DFT results

1. gaseous C5H7O (SMILES O=C1[CH]CCC1): ωB97M-V//ωB97X-D3(BJ) (remark: not checked against measurements) adiabatic electron affinity 1.52 eV
2. MgO in the rock-salt structure with Be occupying 4 of the 16 Mg sites in the cell, single quasirandom P1 structure, (001) thin film at a biaxial misfit strain of +2%, pseudocubic lattice parameters a ≤ b: r2SCAN+rVV10 (remark: not checked against measurements) lattice constant a 4.225 Å, lattice constant b 4.234 Å, lattice constant c 4.121 Å, volume per formula unit 18.41 Å³, largest deviation of a cell angle from 90° 1.5 degrees
3. amorphous InGaZnO4 with 6.9 OH per nm², reaction HfCl4 → HfCl3* + Cl* at a full inhibitor layer of aniline (bound by aniline + OH* → C6H6N* + H2O; 4.3 per nm²), 1.16 nm² cell: rev-vdW-DF2//r2SCAN+rVV10 (remark: not checked against measurements; an unconfirmed saddle; one patch of a glass that a learned potential made; the slab has a lower form) transition-state energy (relative to the separated reactants) 1.22 eV, activation barrier (from the adsorbed state) 1.66 eV, shift of the transition-state energy by the inhibitor (inhibited less uninhibited surface, each at its best site) 2.73 eV
4. α-quartz SiO2 (P3221), Pt on Si's site, charge +1, spin 1/2, about C2 symmetry, nucleus: O with 1 Si at 1.68 Å and 1 Pt at 1.83 Å, 1.83 Å from the atom with the most spin, mean of 2 alike: r2SCAN on HSE06 geometries (remark: the ground state is unsure) quadrupole coupling eQVzz/h of ¹⁷O -6.80 MHz, net spin on the atom (in its Voronoi cell) 0.065 electrons
5. clean W(100), one impact of a neutral 8 eV He atom, θ = 0° from the surface normal, impact parameter b = 1.63 Å (W, top layer) and 1.06 Å (W, depth 1.5 Å), T_slab = 0 K, depth = 0 at the topmost host atom, negative above: r2SCAN molecular dynamics (remark: one trajectory, not a mean) kinetic energy of the slab (at 101.4 fs) 0.28 eV
6. bare NiAl(110), C atom (in C4F4; bonded to 2 C, and to Ni and Al of the surface) of reacted hexafluorobutadiene (split into 2 × F (on Al) and C4F4 (on Al and Ni)), coverage 1.08 per nm²: r2SCAN on r2SCAN+rVV10 geometries (remark: other products may be lower) Bader charge of C (ground state) -0.20 e, Bader charge of C (with the core hole, counting its charge) -1.29 e, adsorbate's gain of Bader electrons with the core hole (which overstates the charge transfer) 0.70
7. a Si dangling bond (backed by three Si) with added H near the interface of HfO2/SiO2 on Si(001) (model 2), 0.8 Å into the Si from interface 1, the upper (001) face of Si against SiO2: r2SCAN (remark: one site in one model; this method missed its lab check) Si-H bond length (charge state 0) 1.492 Å, harmonic Si-H stretch wavenumber (charge state 0) 2162 cm-1, anharmonic Si-H stretch wavenumber (charge state 0) 2092 cm-1, harmonic Si-D stretch wavenumber (charge state 0) 1556 cm-1, anharmonic Si-D stretch wavenumber (charge state 0) 1519 cm-1
8. coherent Ta/TiC(100) film-substrate system, with Ta strained to the bare substrate: rev-vdW-DF2 (remark: the same calculation in r2SCAN+rVV10 missed its lab check on wetting) energy per atom to add monolayer 1 from the unstrained bulk metal (negative if it wets) 0.72 eV, energy per atom to add monolayer 2 from the unstrained bulk metal 0.21 eV, energy per atom to add monolayer 3 from the unstrained bulk metal 0.06 eV, change in surface energy from the first monolayer, against the bulk metal 1.23 J/m², binding energy per atom of the first monolayer against free atoms (positive if bound) 7.54 eV
9. hydrogen interstitial defect in a-Ga-Zn-O, Ga/Zn = 5/1, averaged over sites: HSE06 (remark: a learned potential made the glass; probably too shallow; leaves out levels buried in the valence band, so may be too shallow) filled Kohn-Sham level of H relative to the conduction band minimum (charge -1) -2.79 eV
10. gaseous Co(C2H4)2, name: bis(ethylene)cobalt: r2SCAN-D4//ωB97X-D3(BJ) (remark: not checked against measurements; the double hybrid and the other functionals disagree) vertical ionization energy 6.35 eV, adiabatic ionization energy 6.30 eV
11. the aqueous cleavage of the Ge-Ge bond of Ge(GeH3)(SiH3)(OH)-GeH3 (a cluster model of SiGe) by water, 3 further explicit waters, in pure water, direct path with no adduct: ωB97M-V/SMD//B3LYP-D4 (remark: this method missed its lab check) Gibbs energy of the reactant complex relative to the separated reactants (25 °C) 16.1 kJ/mol, Gibbs energy of the transition state relative to the separated reactants (Ge-O forms, Ge-Ge breaks and H transfer, 25 °C) 144.9 kJ/mol, Gibbs energy of the product complex relative to the separated reactants (25 °C) 14.1 kJ/mol
12. oxygen vacancy (V_O) in amorphous indium zinc oxide with In:Zn = 5:1, N = 174 atoms, sample 6: DD-PBE0 (remark: a learned potential made the glass; not checked against measurements) transition level below conduction band (+2/0, between each charge's most stable site) -0.46 eV
13. amorphous phase of In-Ga-Zn-O with 3:1:2 cation stoichiometry, In atom (bonded to 5 O and 1 H; to 6 O without the defect; 2.02 Å from the defect) at an O vacancy holding one H (charge +1; as H on metal; the missing O was bonded to 3 In; nearest metals In at 2.0 Å, In at 2.0 Å, In at 2.2 Å, Ga at 3.5 Å and Zn at 3.7 Å): r2SCAN (remark: not checked against measurements; a learned potential made the glass; without the cell's charged background, about 0.2 eV higher per unit of positive charge; with the core hole its sign may differ) initial-state In 1s binding-energy shift (relative to its element's mean in the defect-free film) 0.52 eV, initial-state In 1s binding-energy shift (relative to the same atom without the defect) 0.74 eV
14. InP (F-43m), O on P's site at the intrinsic stacking fault on (111), charge +1: r2SCAN (VASP) (remark: not checked against measurements; uncertain by about 0.005 eV from the potential step across the fault) segregation energy (on the site nearest the fault plane, negative if bound, from the side of the polar fault on which the guest's energy is lower) 0.006 eV, segregation energy (on the lowest site near the fault, negative if bound, from the side of the polar fault on which the guest's energy is lower) -0.014 eV
15. one Bi atom on free-standing pristine monolayer 1T-ZrS2: rev-vdW-DF2 on r2SCAN+rVV10 geometries (remark: the same calculation in r2SCAN+rVV10 missed its lab check; may not be converged) binding energy (at its deepest site, against the free atom, positive if bound) 1.03 eV, energy relative to the free atom (at the transition state for passing through) 2.24 eV
16. gas-phase dissociative ionization e⁻ + BMe2I → BMe2⁺ + I + 2 e⁻: r2SCAN-D4//ωB97X-D3(BJ) (remark: not checked against measurements) thermochemical threshold energy at 0 K 9.70 eV
17. gas-phase dissociation InMe(tBu) → InMe + tBu: r2SCAN-D4//ωB97X-D3(BJ) (remark: not checked against measurements) bond dissociation energy at 0 K 0.60 eV
18. the aqueous cleavage of the Si-O bond of Si(OSiH3)2(SiH3)-OSiH3 (a cluster model of silicon's native oxide) by acid hydrolysis with H3O⁺, 3 further explicit waters, etchant at 1 mol/L, associative path: ωB97M-V/SMD//B3LYP-D4 (remark: this method missed its lab check; probably too high, as the hydronium must stay beside the bond) Gibbs energy of the reactant complex relative to the separated reactants (25 °C) 47.2 kJ/mol, Gibbs energy of the intermediate relative to the separated reactants (adduct, 25 °C) 94.5 kJ/mol, Gibbs energy of the second transition state relative to the separated reactants (Si-O breaks and H transfer, 25 °C) 96.9 kJ/mol, Gibbs energy of the product complex relative to the separated reactants (25 °C) 56.7 kJ/mol
19. W substitution for Cu at the (101)[010] symmetric tilt GB in CuAl2 (θ phase), A = 0.92 nm² per solute: RPBE (remark: not checked against measurements; a lower structure of the clean boundary exists) segregation energy from a substitutional site in bulk CuAl2 (negative if bound) (most stable site) -0.11 eV
20. free-standing (011) slab of polar orthorhombic (Pca21) Hf0.5Zr0.5O2 with 8 cation layers, Ps along c, interleaved Hf and Zr atomic layers, double-sided HF adsorption, 3 per side per 37 Å² cell: r2SCAN+rVV10 (remark: not checked against measurements) mean bond length of OH bound to 2 cations (at the polarization's negative face) 2.14 Å, mean Bader charge of OH bound to 2 cations (at the polarization's negative face) -0.66 e, mean bond length of H2O bound to 1 cation (at the polarization's negative face) 2.29 Å, mean Bader charge of H2O bound to 1 cation (at the polarization's negative face) 0.06 e
21. Cl substituting for Si at the (111) twin boundary in MnP-type NiSi, one solute atom per 1.14 nm²: r2SCAN (remark: not checked against measurements) segregation energy from a substitutional site in bulk NiSi (negative if bound) (most stable site) -0.67 eV
22. wurtzite AlN (P63mc), interstitial O, charge -1, spin 1/2, about Cs symmetry, nucleus: O with 3 Al at 1.73 to 1.96 Å, part of the defect, 2.03 Å from the atom with the most spin: HSE06 (remark: this charge is never the stable one) principal ¹⁷O hyperfine value (smallest in size) -53.9 MHz, principal ¹⁷O hyperfine value (middle in size) -54.4 MHz, principal ¹⁷O hyperfine value (largest in size) -176 MHz, core-polarization part of the isotropic ¹⁷O hyperfine coupling 33.7 MHz
23. anatase TiO2 (I41/amd), vacancy of O next to interstitial H, charge +1: r2SCAN (remark: such values missed their lab check; the H fills the vacancy) initial-state O 1s binding-energy shift from the perfect crystal (mean over 2 atoms 2.4 Å from the defect's centre) 0.28 eV, initial-state O 1s binding-energy shift from the perfect crystal (mean over 4 atoms 2.7 Å from the defect's centre) 0.11 eV, initial-state O 1s binding-energy shift from the perfect crystal (mean over 2 atoms 3.0 Å from the defect's centre) 0.07 eV, initial-state O 1s binding-energy shift from the perfect crystal (mean over 2 atoms 3.1 Å from the defect's centre) 0.08 eV, initial-state O 1s binding-energy shift from the perfect crystal (mean over 2 atoms 3.7 Å from the defect's centre) 0.06 eV, initial-state O 1s binding-energy shift from the perfect crystal (mean over 2 atoms 3.8 Å from the defect's centre) 0.30 eV
24. gas-phase ion-pair dissociation e⁻ + GeCl3(NH2) → GeCl2(NH2)⁺ + Cl⁻ + e⁻: CCSD(T)//ωB97X-D3(BJ) (remark: not checked against measurements) thermochemical threshold energy at 0 K 8.01 eV
25. the aqueous cleavage of the Si-O bond of SiH2(OSiH3)-OSiH3 (a cluster model of hydrogen silsesquioxane) by HF with H3O⁺, 3 further explicit waters, etchant at 1 mol/L, its parts already together, associative path: B3LYP-D4/C-PCM (remark: this method missed its lab check) Gibbs energy rise at 25 °C (between the two points that set ωB97M-V's barrier) 68.0 kJ/mol
26. vacancy-compensated Y-doped ZrO2 in the antipolar Pbca structure, 6.25% Y on cation sites, 1.56% V_O on O sites, epitaxially strained to the (001) plane of the polar phase at +3% biaxial strain, in its own lowest-energy orientation, single Zr30Y2O63 SQS: PBEsol (remark: not checked against measurements) shortest edge of the pseudocubic cell 4.916 Å, middle edge of the pseudocubic cell 5.218 Å, longest edge of the pseudocubic cell 5.423 Å
27. ZrBr2 (zirconium dibromide) (R-3, no. 148): r2SCAN+rVV10//rev-vdW-DF2 (remark: has imaginary modes; open d shells are described poorly without a U; only collinear orders in a small cell were searched) net magnetic moment per formula unit 0.33 μB, largest atomic moment 0.43 μB
28. system of two uncharged Ca atoms in free space, pair potential normalized to the Coulomb repulsion of the bare nuclei, lowest electronic state obtained: scalar-relativistic r2SCAN (remark: not checked against measurements) screening function (3 Å apart) 0.000122, screening function (3.25 Å apart) 3.03e-05, screening function (3.5 Å apart) -3.01e-05, screening function (3.75 Å apart) -0.000129
29. atomic B adlayer on Ru(10-15), simulation cell of 1.35 nm² in the surface plane: rev-vdW-DF2 (remark: the surface itself rearranges) work function (14.8 per nm²) 5.32 eV, mean Bader charge per adsorbate (14.8 per nm²) -0.07 e, work function (23.6 per nm²) 5.26 eV, mean Bader charge per adsorbate (23.6 per nm²) -0.06 e
30. gas-phase dissociation AcOEt⁻ (in loosely held pieces) → CH3CH2OCO + CH3⁻, parent molecule: ethyl acetate: ωB97M-V//ωB97X-D3(BJ) (remark: not checked against measurements; the ion is at best metastable) dissociation energy at 0 K 3.62 eV
31. a-HfO2/a-InGaZn4O7 interface with a nearby oxygen vacancy, 2.9 Å into the amorphous InGaZn4O7 from interface 2, total charge +2, reaction: H in the O vacancy + H on a nearby anion → the vacancy + H2: HSE06 + transition-state theory with a kT/h prefactor (remark: one path at one site in one model; the reactants have a lower arrangement; not checked against measurements) log10 of the zero-point-corrected forward rate per second (at 125 °C) 4.1, log10 of the zero-point-corrected forward rate per second (at 400 °C) 7.9
32. amorphous-like RuO2 layer on Ru(0001) with 3.8 surface OH per nm² (modelling Ru's native oxide), reaction O-H* + RuO4 → O* and (RuO4·H)*, supercell area 1.57 nm², p_gas = 10 Pa: transition-state theory on optB88-vdW//r2SCAN+rVV10 (remark: r2SCAN+rVV10 missed its lab check on sticking probabilities; a structure isn't fully relaxed; includes a rearrangement of the surface; its electronic state is in doubt; one patch of a glass that a learned potential made; other bonds change too; the product can fall back, so it assumes a further step that takes 1 s; with estimated vibrations) log10 of the net rate per site in s⁻¹, ignoring competing reactions (150 °C) -10.0, log10 of the net rate per site in s⁻¹, ignoring competing reactions (250 °C) -8.2, log10 of the net rate per site in s⁻¹, ignoring competing reactions (350 °C) -7.2, log10 of the net rate per site in s⁻¹, ignoring competing reactions (450 °C) -7.9